Sc2AgP2O (C2/m), on the lattice of La2AgP2O by hybrid DFT (HSE06) -> calculated band gap 0.98 eV